First-principles data

crystal & system & theory & shortest H-Cu distance [Å] & Bader charge of the H solute [e] & expansion normal to the boundary, relative to the clean one [Å] \\
\hline
H at the symmetric Σ11 (113)[1-10] tilt GB in face-centered cubic Cu & at interstitial sites, 3.14 atoms nm⁻² of solute & r2SCAN & 1.78 & -0.28 & 0.05 \\